TiNb14Al (P4/mmm, no. 123), neutral V(Nb) (site 4 of 5), simulation box of 32 atoms; r²SCAN; mean outward shift of the defect site's first shell of neighbours -0.199 Å; largest shift of a host atom 0.228 Å
Ir5Au (P2/m, no. 10); r²SCAN; density of states within about 0.4 eV of the Fermi level 1.186 states/eV per atom
Mg4CuZn (I422), (100) surface, 9.8 Å film; mBEEF (remark: doubtful: it includes the strain energy of another functional's geometry); surface energy 1.03 J/m²
SrAgO2 (P4/mmm), S substituting for O, 1 in 16; r²SCAN (remark: doubtful); substitution energy 2.03 eV
MnFe14Co (Cmmm, no. 65), neutral V(Fe) (site 2 of 6), simulation box of 32 atoms; r²SCAN; density of states within about 0.4 eV of the Fermi level 0.724 states/eV per atom; spin polarisation near the Fermi level -57.76 %; net spin moment of the cell 82.62 μB; largest spin moment on one atom 3.383 μB
Ir12SnGe3 (P-42m, no. 111); PET-OMat-S (machine-learned potential); formation energy -0.04 eV per atom
(110)-oriented Mg8Pt2Ni surface (C2/m, no. 12), film thickness 12.8 Å; SOGGA; work function 3.60 eV
Pt3CuNiAl3 (I4mm); SOGGA11; density of states within about 0.4 eV of the Fermi level 0.457 states/eV per atom